First-principles data

Ti13Nb3 (Amm2), Ta substituting for Ti (site 1 of 7), 1 in 26 / r2SCAN / lattice constant a: 6.568 Å / lattice constant b: 8.879 Å / lattice constant c: 9.570 Å / mean distance from the doped site to its 10 nearest neighbours: 2.859 Å / change in volume per atom: 0.078 %
Sc4ZrRu5 (P4/mmm), (110) surface, 4.5 Å film / HSE06 / work function: 3.83 eV
ilmenite NiTiO3 / PBEsol+DMFT (remark: not the ground state) / largest lasting moment of a d shell in the paramagnet: 1.855 μB / largest instantaneous moment of a d shell: 1.898 μB
CaNiGe (P4/nmm), (100) facet, 6.2 Å film / LDA / density of states within about 0.2 eV of the Fermi level: 0.692 states/eV per atom
Hf4SiP (P4/mcc), (101) surface, 10.1 Å film / HSE06 (remark: doubtful: it includes the strain energy of another functional's geometry) / surface energy: 2.23 J/m2
Mg2BN2Br, (010)-oriented film, about 10 Å thick, with P for the outermost B / HISS / electron affinity: 2.53 eV
NaBi2TaO6 (R3), zirconium-for-tantalum substitution (ZrTa), 1 in 4 / r2SCAN / net spin moment of the cell: 1 μB / largest spin moment on one atom: 0.169 μB
Sn4BiTe5 (I4/m), iodine-for-tellurium substitution (ITe) (next to 1 Bi and 5 Sn), 1 in 15 / LDA / substitution energy: -0.06 eV
Sc2InF7 (Cmmm), neutral fluorine monovacancy (VF) (site 2 of 3), 30-atom cell, from the pure elements / HSE06 / defect formation energy: 6.63 eV
YNiAu (P21/c), (001) facet, 3.4 Å film / LDA / computed band gap: 0.00 eV
PbGeI4 (C2/m), atomically thin sheet, 1 layer / r2SCAN+rVV10 / electron affinity: 3.75 eV
SnAgAuInBi (P3m1) / r2SCAN+D3(BJ)-ATM / volume: 28.2 Å³/atom